First-principles data

the reactant complex of the gas-phase ligand exchange MoHCl3 + SiH4 → MoH2Cl2 + SiH3Cl, triplet / r2SCAN-D4//ωB97X-D3(BJ) (remark: not checked against measurements) / 298 K enthalpy referenced to the isolated reactants -10.6 kJ/mol